Computed values

compound	space group	functional	remark	result
AgBa/amorphous Al₂O₃ interface	-	r²SCAN with HSE06 band edges	a learned potential made the glass; doubtful	p-type barrier height 5.15 eV
Ia-3d Y3Al5O12(110) on Fm-3m CdO(100)	-	r²SCAN+rVV10	-	interface separation energy 1.94 J/m²; shortest nearest-neighbor distance across the interface 1.78 Å; interface dipole (ID) 0.191 eV
tetragonal Cu₂ZnSiTe₄(001)/cubic SrTiO₃(100) heterojunction	-	r²SCAN+rVV10 with HSE06 band edges	-	valence band lineup (Cu₂ZnSiTe₄ measured from SrTiO₃) 1.71 eV; conduction band lineup (Cu₂ZnSiTe₄ measured from SrTiO₃) -0.746 eV
MgBr2 on PtSeS	-	HSE06 with r²SCAN's spin-orbit shift	-	calculated bandgap of PtSeS 2.11 eV; calculated bandgap of MgBr₂ 5.90 eV
cubic GeTe(100) covered by α2-Ti₃Al(0001)	-	r²SCAN+rVV10 with HSE06 band edges	this method failed a lab check: a barrier's change between two metals on one substrate	n-type barrier height 0.507 eV; p-type barrier height -0.226 eV
β-Al1.25Ga0.75O3/β-Al0.5Ga1.5O3 on β-Al0.5Ga1.5O3(001)	-	a dielectric-dependent hybrid + SOC	-	conduction band lineup (β-Al₀.₅Ga₁.₅O₃ measured from β-Al₁.₂₅Ga₀.₇₅O₃) -0.762 eV; calculated bandgap of β-Al₁.₂₅Ga₀.₇₅O₃ 6.49 eV; calculated bandgap of β-Al₀.₅Ga₁.₅O₃ 5.55 eV
Fm-3m SrSe(100) on R-3m RbSmO2(0001)	-	r²SCAN+rVV10 with HSE06 band edges	4f levels left out	valence band lineup (SrSe measured from RbSmO₂) -2.01 eV; conduction band lineup (SrSe measured from RbSmO₂) -3.95 eV
monoclinic Ni₃Sn₄(100)/rhombohedral RbLuO₂(101̄1) junction	-	r²SCAN+rVV10	-	shortest nearest-neighbor distance across the interface 1.88 Å; interface dipole (ID) 4.24 eV
ZnAlAsSe	R3m	DFT (r2SCAN)	-	E_f -0.7 eV per atom
I-42m V3S(110) on Imm2 SrSi6N8(100)	-	r²SCAN+rVV10 with HSE06 band edges	this method failed a lab check: a barrier's change between two metals on one substrate	n-type barrier height 1.71 eV; p-type barrier height 2.73 eV
fcc Ni(111)/rhombohedral KNdS₂(0001) junction	-	r²SCAN+rVV10	this method failed a lab check: work of separation	interface separation energy 0.352 J/m²
Ga₀.₂₅Al₀.₇₅Sb/In₀.₇₅Al₀.₂₅As₀.₈₁₂₅Sb₀.₁₈₇₅ heterojunction on a (001) GaSb substrate	-	HSE06 + SOC	-	conduction band lineup (In0.75Al0.25As0.8125Sb0.1875 measured from Ga0.25Al0.75Sb) -1.06 eV; valence band lineup (Ga0.25Al0.75Sb measured from In0.75Al0.25As0.8125Sb0.1875) 0.215 eV; calculated bandgap of Ga0.25Al0.75Sb 1.35 eV; calculated bandgap of In₀.₇₅Al₀.₂₅As₀.₈₁₂₅Sb₀.₁₈₇₅ 0.510 eV